Simulation summary

[PW6B95-D3(BJ)//ωB97X-D3(BJ)] gas-phase reaction of RuOF4 with SiH3N(CH3)2 to give RuO(N(CH3)2)F3 and SiH3F (remark: not checked against measurements): enthalpy of reaction at 298 K = -191.3 kJ/mol
[r2SCAN-D4//ωB97X-D3(BJ)] gas-phase reaction MoOCl4 + SiF(OH)(OSiH3)2 → MoO(OSiF(OSiH3)2)Cl3 + HCl, second reactant: a molecular model of a silanol beside a fluoride; surface modeled: silica (remark: not checked against measurements): enthalpy of reaction at 298 K = -14.8 kJ/mol